When a statistically disordered mixed crystal of CaMoxFe1−xO3 (x = 0.5) in Pnma, no. 62 is calculated with r2SCAN+U, the mixing energy is -115.3 meV/atom, the enthalpic interaction parameter is -2.305 eV per shared site, the mass per unit volume is 4.70 g/cc and the relative excess volume V^E/V_Vegard is 2.2 %.

When a statistically disordered mixed crystal of Cu2ZnSi0.75Ge0.25Te4 in I-42m, no. 121 is calculated with r2SCAN+rVV10, the mixing energy is 0.2 meV/atom, the enthalpic interaction parameter is 0.011 eV per shared site, the mass per unit volume is 5.85 g/cc and the relative excess volume V^E/V_Vegard is 0.0 %.

We ran r²SCAN on a statistically disordered mixed crystal of W1−xFex (x = 0.75) in Im-3m, no. 229 and found that its mixing energy is 124.3 meV/atom, its enthalpic interaction parameter is 0.663 eV per shared site, its net magnetic spin moment μ_spin is 1.71 μ_B/atom, its mass per unit volume is 11.49 g/cc and its relative excess volume V^E/V_Vegard is -0.3 %.

We ran r2SCAN+rVV10 on a statistically disordered mixed crystal of PbSe1−xSx (x = 0.244) in Fm-3m, no. 225 and found that its mixing energy is 4.1 meV/atom, its enthalpic interaction parameter is 0.045 eV per shared site, its mass per unit volume is 8.07 g/cc and its relative excess volume V^E/V_Vegard is 0.0 %.

When a random alloy of Ga1.917Rh0.083Se3 in Cc is calculated with r²SCAN, the mixing energy is 19.8 meV/atom, the enthalpic interaction parameter is 1.239 eV per shared site, the net magnetic spin moment μ_spin is 0.03 μ_B/atom, the mass per unit volume is 5.01 g/cc and the relative excess volume V^E/V_Vegard is 0.4 %.

When a statistically disordered mixed crystal of Ba2Sn0.389Zr0.611O4 in I4/mmm, no. 139 is calculated with r²SCAN, the mixing energy is -3.5 meV/atom, the enthalpic interaction parameter is -0.104 eV per shared site, the mass per unit volume is 6.25 g/cc and the relative excess volume V^E/V_Vegard is -0.1 %.

When a statistically disordered mixed crystal of Cu3As0.75Sb0.25Se4 in I-42m, no. 121 is calculated with r²SCAN, the mixing energy is 1.2 meV/atom, the enthalpic interaction parameter is 0.049 eV per shared site, the mass per unit volume is 5.67 g/cc and the relative excess volume V^E/V_Vegard is 0.1 %.

We ran r²SCAN on a statistically disordered mixed crystal of SrTixRu1−xO3 (x = 0.25) in Pm-3m, no. 221 and found that its mixing energy is -27.3 meV/atom, its enthalpic interaction parameter is -0.727 eV per shared site, its net magnetic spin moment μ_spin is 0.30 μ_B/atom, its mass per unit volume is 6.15 g/cc and its relative excess volume V^E/V_Vegard is -0.7 %.

When a statistically disordered mixed crystal of Ba2V0.5As1.5O7 in P-1, no. 2 is calculated with r²SCAN, the mixing energy is -1.2 meV/atom, the enthalpic interaction parameter is -0.035 eV per shared site, the mass per unit volume is 4.77 g/cc and the relative excess volume V^E/V_Vegard is 0.1 %.

We ran r2SCAN+rVV10 on a statistically disordered mixed crystal of Cu2ZnSi0.083Ge0.917Te4 in I-42m, no. 121 and found that its mixing energy is 0.1 meV/atom, its enthalpic interaction parameter is 0.010 eV per shared site, its mass per unit volume is 6.00 g/cc and its relative excess volume V^E/V_Vegard is 0.0 %.

We ran r²SCAN on a statistically disordered mixed crystal of Bi2O1.875S1.125 in P2_1/c, no. 14 (remark: The cell didn't keep the structure that is given, since its atoms moved up to 2.2 Å from their sites, so its values are those of a distorted form) and found that its mixing energy is 61.6 meV/atom, its enthalpic interaction parameter is 0.438 eV per shared site, its mass per unit volume is 7.47 g/cc and its relative excess volume V^E/V_Vegard is 6.2 %.

When a statistically disordered mixed crystal of MnIr1−xRhx (x = 0.25) in P4/mmm, no. 123 is calculated with r²SCAN, the mixing energy is 1.6 meV/atom, the enthalpic interaction parameter is 0.017 eV per shared site, the net magnetic spin moment μ_spin is 0.00 μ_B/atom, the mass per unit volume is 13.77 g/cc and the relative excess volume V^E/V_Vegard is -1.2 %.

When a statistically disordered mixed crystal of Nb2Ga0.25Sn0.75C in P6_3/mmc, no. 194 is calculated with r²SCAN, the mixing energy is 1.4 meV/atom, the enthalpic interaction parameter is 0.031 eV per shared site, the mass per unit volume is 8.13 g/cc and the relative excess volume V^E/V_Vegard is 0.0 %.

When a random alloy of Zr0.857Mo0.143S2 in P-3m1 is calculated with r2SCAN+rVV10, the mixing energy is 28.4 meV/atom, the enthalpic interaction parameter is 0.696 eV per shared site, the net magnetic spin moment μ_spin is 0.06 μ_B/atom, the mass per unit volume is 3.88 g/cc and the relative excess volume V^E/V_Vegard is 0.7 %.

When a statistically disordered mixed crystal of Cu3As0.5Fe0.5S4 in I-42m, no. 121 is calculated with r²SCAN, the mixing energy is -2.0 meV/atom, the enthalpic interaction parameter is -0.064 eV per shared site, the net magnetic spin moment μ_spin is 0.19 μ_B/atom, the mass per unit volume is 4.46 g/cc and the relative excess volume V^E/V_Vegard is 0.0 %.

We ran r2SCAN+rVV10 on a statistically disordered mixed crystal of PbxSc1−xS (x = 0.733) in Fm-3m, no. 225 (remark: The cell didn't keep the structure that is given, since its atoms moved up to 1.2 Å from their sites and it was strained by 10%, so its values are those of a distorted form) and found that its mixing energy is 32.7 meV/atom, its enthalpic interaction parameter is 0.334 eV per shared site, its mass per unit volume is 6.47 g/cc and its relative excess volume V^E/V_Vegard is 8.0 %.